Task: estimate the rev-vdW-DF2 result for Mo2S4Se2V (P3m1).
Answer: net magnetic moment μ 0.09 Bohr magnetons per atom

Task: estimate the r²SCAN-L result for YbCu2 (Fd-3m) (on the lattice of YbPt2) (remark: 4f moments left out).
Answer: net magnetic moment μ 0.01 Bohr magnetons per atom

Q: What does PBEsol+U give for SrCo3O4 (Cmmm)?
A: The net magnetic moment μ is 1.12 Bohr magnetons per atom.

Task: estimate the r²SCAN result for Mn3NbZn8 (P3m1) (pressurized to 15 GPa).
Answer: net magnetic moment μ 0.70 Bohr magnetons per atom

Q: What does PBEsol+SOC give for Co2NiPdPt2 (P4mm) (+1.5% (001) biaxial strain)?
A: The net magnetic moment μ is 0.91 Bohr magnetons per atom.

Task: estimate the LDA result for FeHfHg4 (F-43m).
Answer: net magnetic moment μ 0.32 Bohr magnetons per atom

Task: estimate the optB86b-vdW+SOC result for CoIr2Ni13 (P4/mmm).
Answer: net magnetic moment μ 0.52 Bohr magnetons per atom

Q: What does r²SCAN give for CrCuS3Sr (P2_1/m) (ferromagnetic alignment)?
A: The net magnetic moment μ is 0.50 Bohr magnetons per atom.

Q: What does HSE06 give for AsO16P3Sc2V2 (Cm) (ferromagnetically ordered)?
A: The net magnetic moment μ is 0.17 Bohr magnetons per atom.

Q: What does PBEsol give for AgCo7 (P-6m2) (under uniaxial strain of +2.4% in the [11-20] direction)?
A: The net magnetic moment μ is 1.42 Bohr magnetons per atom.

Task: estimate the SOGGA result for Mn3Ni5 (Cmmm) (+2% [010] uniaxial strain, lateral dimensions fixed).
Answer: net magnetic moment μ 1.65 Bohr magnetons per atom

Task: estimate the TASK result for Ca2CrO4 (I4/mmm).
Answer: net magnetic moment μ 0.29 Bohr magnetons per atom